First-principles data

At the r²SCAN+rVV10 level, CsSe4S5 [P-1] shows a volume of 30 Å³/atom. At the r2SCAN level, HfTi7N8 (hafnium titanium nitride) [Fm-3m] shows a volume of 10 Å³/atom. According to r²SCAN+rVV10, the Ba-Mn-Rh-Cu compound Ba4MnRh4Cu [P2/m] has a volume of 31 Å³/atom. At the r2SCAN level, Cs3KLi2(PO4)2 [P21/m] shows a volume of 18 Å³/atom.